First-principles data

Formula	Case	Theory	Remark	Result
bare TiN(100)	reaction [C6H6N]* + InMe3 → Me* + [C6H6N]InMe2* (InMe3 = trimethylindium) at a full inhibitor layer of aniline (bound by aniline → C6H6N* + ½ H2; 4.5 per nm²), less one molecule per cell,, 1.78 nm² cell	optB88-vdW//r2SCAN+rVV10	not checked against measurements	apparent barrier (transition state vs. separated reactants) 0.14 eV; transition-state energy relative to the adsorbed state 1.19 eV; final-state energy with products adsorbed, relative to reactants at infinite separation -0.55 eV
clean Ru(10$\bar{1}$0)	reaction [C6H6N]* + MoCl5 → Cl* + [C6H6N]MoCl4* at a full inhibitor layer of aniline (bound by aniline → C6H6N* + ½ H2; 3.3 per nm²), 0.92 nm² supercell	rev-vdW-DF2//r2SCAN+rVV10	not checked against measurements; its electronic state is in doubt; r2SCAN+rVV10's magnetism here may be an artefact; the adsorbed precursor is ionized, so this holds only at about one per cell	transition-state energy relative to the adsorbed state 0.72 eV
amorphous HfO$_2$ surface with an OH density of 6.7 nm⁻²	reaction HfCp(NMe2)3 → HfCp(NMe2)3* (between the inhibitors; HfCp(NMe2)3 = (cyclopentadienyl)tris(dimethylamido)hafnium) at a full inhibitor layer of 1,3-dimethylimidazol-2-ylidene (bound by IMe + H* → C5H9N2*; 0.8 per nm²), in-plane cell area 1.19 nm², pressure of the gas 10 Pa	transition-state theory on ωB97M-V//r2SCAN+rVV10	not checked against measurements; from a constrained structure, not a true saddle; one patch of a glass that a learned potential made; the product can fall back, so it assumes a further step that takes 1 s; the top may be a constrained point on the way into the layer; with estimated vibrations	log10 of the net turnover frequency in s⁻¹ at 250 °C, neglecting competing reactions 0.7; log10 of the net turnover frequency in s⁻¹ at 350 °C, neglecting competing reactions -2.5
bare W(110)	reaction MoOCl4 → MoOCl3* + Cl* at a full inhibitor layer of aniline (bound by aniline → C6H6N* + ½ H2; 2.7 per nm²), less one molecule per cell,, 1.48 nm² cell, gas at 10 Pa	transition-state theory on rev-vdW-DF2//r2SCAN+rVV10	not checked against measurements; from a constrained structure, not a true saddle; its electronic state is in doubt; with estimated vibrations	Arrhenius activation energy referenced to the adsorbed state at 400 °C 0.55 eV; log k (base 10, k in s⁻¹) for the surface reaction from the adsorbed state at 400 °C 9.1; log10(r$_{fwd}$ / s⁻¹) per site at 400 °C, reverse reaction neglected 4.1